## TcV2 (P-3m1)
DFT-r2SCAN results
calculated band gap: 0.00 eV

## YPd (Cmcm)
DFT-r2SCAN results
magnetic moment: 0.00 μB per atom

## Sn4Cd2Ag8GdLiSe8S8 (C2)
r2SCAN+rVV10 results
remark: the magnetic order is undecided
magnetic moment: 0.22 μB per atom

## Ru8Ti5Ge3 (Pm-3m)
DFT-r2SCAN results
bulk modulus: 243 GPa